Task: estimate the r2SCAN+rVV10 result for the reaction Ge-H* + InMe3 → Ge-Me* + InHMe2 (ligand's swap with surface hydrogen) on Ge(100)-(2×1)-H with singly H-terminated dimer atoms (surface supercell of 1.28 nm²).
Answer: Ge-C distance at the transition state (a bond that the reaction forms) 2.57 Å, In-H distance at the transition state (a bond that the reaction forms) 1.90 Å, Ge-H distance at the transition state (a bond that the reaction breaks) 1.76 Å, In-C distance at the transition state (a bond that the reaction breaks) 2.37 Å and lower bound on the transition state's imaginary frequency 174 cm-1